First-principles data

An O atom (neighbours Ga at 1.86 Å (which has 4 O), Ga at 1.88 Å (4 O), In at 2.20 Å (5 O); 2.41 Å from the defect) at an O vacancy (charge +2; the missing O was bonded to 2 Ga and 1 Zn; nearest metals Ga at 1.6 Å, Zn at 1.9 Å, Zn at 2.5 Å, Ga at 2.8 Å and Zn at 3.1 Å) in amorphous InGaZnO4 was studied in HSE06 on r2SCAN geometries (remark: such values missed their lab check; a learned potential made the glass; includes a lasting rearrangement of the glass), where its quadrupole coupling C_Q of ¹⁷O equals 6.31 MHz and its field-gradient asymmetry η equals 0.28.